Cs5ClI4 (Immm) by mBJ => computed minimum direct band gap 5.965 eV